Calculated properties

Q: What does HSE06 (relaxed in HSE06) give for an O-O dimer formed by self-trapped holes (peroxide, defect charge +2) in a-InGaZnO₄ prepared at a cooling rate of 3 K/ps (remark: a learned potential made the glass; not checked against measurements, and a related check on crystals missed)?
A: The standard deviation over sites at the top of the valence band of the effective correlation energy U is 0.45 eV.